Within WC, sulfur substituting for phosphorus in aluminum monophosphide (AlP) (space group No. 136) (1 in 32) (remark: doubtful: it includes the strain energy of another functional's geometry) is found to have a substitution energy E_sub of 0.14 eV.
Within r2SCAN meta-GGA, a (11-20)-oriented surface of disodium diselenide (NaSe) (space group No. 194) (11.6 Å film) is found to have a surface energy γ of 0.40 J/m².
Sulfur substituting for nitrogen in MgZr3N (magnesium zirconium nitride) (space group No. 47) (1 in 6) was studied in MS0 (remark: doubtful: it includes the strain energy of another functional's geometry), where its substitution energy E_sub equals 1.52 eV.
Within HSE06 hybrid DFT, Sr3MnSnO7 (space group I4mm) (remark: not the ground state) is found to have a magnetization M of 0.25 μB per atom.
Within DFT (PBEsol), zinc substituting for gallium in wurtzite gallium monophosphide (1 in 18) is found to have a substitution energy E_sub of 0.89 eV.
A neutral vacant antimony site in Ti10Al3Sb3 (titanium aluminum antimonide) (space group No. 189) (32-atom cell, from the pure elements) was studied in DFT-LDA (remark: doubtful: it includes the strain energy of another functional's geometry), where its defect formation energy equals 4.53 eV.
MnP-type nickel monogermanide was studied in DFT (PBEsol), where its D(E) averaged from about 0.2 eV below to about 0.2 eV above EF equals 0.297 states/eV per atom.
The (110) surface of Mg3PtPd2 (space group P4/mmm) (12.7 Å film) was studied in r2SCAN meta-GGA, where its D(E) averaged from about 0.2 eV below to about 0.2 eV above EF equals 0.397 states/eV per atom.
Within HSE12s, tellurium substituting for bromine in ScBi2S4Br (space group No. 12) (1 in 6) (remark: doubtful: the step to a band edge, which was taken from another method's bands, may not hold here) is found to have a calculated maximum gap around the Fermi energy of 1.321 eV.
Ba3RhC3N3(0001) (space group No. 176) (11.5 Å film) was studied in DFT (PBEsol), where its surface energy γ equals 0.55 J/m².
Selenium substituting for silver in silver aluminium oxide (AgAlO2) (space group No. 194) (1 in 8) was studied in BLYP (remark: doubtful), where its total magnetization of the cell equals 0.010 Bohr magnetons and its maximum local spin moment equals 0.003 Bohr magnetons.
LaPdIn4 intermetallic (space group No. 11) was studied in SG4, where its D(E) averaged from about 0.4 eV below to about 0.4 eV above EF equals 0.382 states/eV per atom.